Simulation summary

Crystal  Functional  Remark  Result  expt.
Im-3m Fe(100) on P4/nmm NdOCl(001)  r²SCAN+rVV10 with HSE06 band edges  this method failed a lab check: a barrier's change between two metals on one substrate; 4f levels left out  φ_Bn 1.78 eV; φ_Bp 4.16 eV  -
Re(0001) on TiO2(101) (rutile structure)  r²SCAN+rVV10 with HSE06 band edges  -  φ_Bn 0.597 eV  -
Lu/ZnS (110) interface  r²SCAN with HSE06 band edges  this method failed a lab check: a barrier's change between two contacts on one III–V crystal; this method failed a lab check: a barrier's change between two nitrides or other such compounds on Si or Ge  φ_Bn 0.556 eV; φ_Bp 2.80 eV  -
P21/c ZrO2 (110) contacted by C2/m Pt3Si (110)  r²SCAN+rVV10 with HSE06 band edges  this method failed a lab check: a barrier's change between two metals on one substrate  φ_Bn 1.97 eV; φ_Bp 3.24 eV  -
Pm-3m VTc(110) on P42/mnm ZnF2(110)  r²SCAN+rVV10 with HSE06 band edges  this method failed a lab check: a barrier's change between two metals on one substrate  φ_Bn 1.31 eV; φ_Bp 4.85 eV  -
Fm-3m HoTe(100) on P63mc AlN(10-10)  r²SCAN+rVV10 with HSE06 band edges  this method failed a lab check: a barrier's change between two metals on one substrate; 4f levels left out  φ_Bn 2.18 eV; φ_Bp 3.47 eV  -
TiN (001) coating on CaWO4 (001)  r²SCAN+rVV10 with HSE06 band edges  -  φ_Bn 0.644 eV  -
P63mc AlN (11-20) contacted by Fm-3m LaMg3 (110)  r²SCAN+rVV10 with HSE06 band edges  this method failed a lab check: a barrier's change between two metals on one substrate  φ_Bn 2.63 eV; φ_Bp 3.01 eV  -
F-43m GaSb (111)B contacted by I4/mmm In (101), fit 2  r²SCAN+rVV10 with HSE06 band edges  this method failed a lab check: a barrier's change between two metals on one substrate  φ_Bn 0.647 eV; φ_Bp -0.0331 eV  In on GaSb: Schottky barrier for electrons 0.6 eV (300 K, n-type, highest reported value)
P21/c HfO2 (10-1) contacted by Pnma TiSi (210), fit 2  r²SCAN+rVV10 with HSE06 band edges  this method failed a lab check: a barrier's change between two metals on one substrate  φ_Bn 1.62 eV; φ_Bp 4.04 eV  -
Re (0001) coating on corundum-type Al2O3 (01−12)  r²SCAN+rVV10 with HSE06 band edges  -  φ_Bn 4.01 eV  -
P-3m1 MgCl2 (0001) contacted by Pnma PtGe (001)  r²SCAN+rVV10 with HSE06 band edges  this method failed a lab check: a barrier's change between two metals on one substrate  φ_Bn 2.55 eV; φ_Bp 4.45 eV  -
Fm-3m CaS (100) contacted by Cmcm YGe (111)  r²SCAN+rVV10 with HSE06 band edges  this method failed a lab check: a barrier's change between two metals on one substrate  φ_Bn 0.780 eV; φ_Bp 2.62 eV  -
Fm-3m CaO (100) contacted by Fm-3m Rh (100)  r²SCAN+rVV10 with HSE06 band edges  this method failed a lab check: a barrier's change between two metals on one substrate  φ_Bn 2.52 eV; φ_Bp 2.79 eV  -
F-43m ZnTe (100) contacted by Im-3m Fe (100), fit 2  r²SCAN+rVV10 with HSE06 band edges  this method failed a lab check: a barrier's change between two metals on one substrate  φ_Bn 1.42 eV; φ_Bp 0.610 eV  -
Pnma SrHfO3 (010) contacted by Pnma Cr3C2 (100)  r²SCAN+rVV10 with HSE06 band edges  this method failed a lab check: a barrier's change between two metals on one substrate  φ_Bn 2.01 eV; φ_Bp 3.73 eV  -